Computed values

baddeleyite-type HfO₂, P_O defect, 4e Wyckoff site, (x, y, z) = (0.43, 0.17, 0.66)
functional: r2SCAN with HSE06 band edges
remark: further charges may be stable
transition level ε(1+/3+) measured from the VBM: 2.75 eV
transition level ε(1+/3+) measured down from the CBM: 2.94 eV
transition level ε(1−/1+) measured from the VBM: 3.36 eV
transition level ε(1−/1+) measured down from the CBM: 2.33 eV

Mg₂PN₃ [Cmc2₁], V_N defect, Wyckoff 8b, (x, y, z) = (0.14, 0.2, 0.55)
functional: r2SCAN with HSE06 band edges
remark: further charges may be stable
transition level ε(1+/2+) measured from the VBM: 0.24 eV
transition level ε(1+/2+) measured down from the CBM: 4.82 eV
transition level ε(0/1+) measured from the VBM: 3.29 eV
transition level ε(0/1+) measured down from the CBM: 1.78 eV
transition level ε(1−/0) measured from the VBM: 4.13 eV
transition level ε(1−/0) measured down from the CBM: 0.94 eV